First-principles data

Hf2SnGeO8 (Cmm2); GGA-PBEsol (remark: without LO-TO splitting); ω_max(Γ) 780 cm-1
Ge3Se (Cmcm); r²SCAN (remark: without LO-TO splitting); ω_max(Γ) 152 cm-1
Cd3ZnO4 (Pm), +5.4% shear strain between [001] and [010]; GGA-PBEsol (remark: without LO-TO splitting); ω_max(Γ) 496 cm-1
In4SbBi3 (P-43m); PET-OMat-S (machine-learned potential) (remark: without LO-TO splitting); ω_max(Γ) 145 cm-1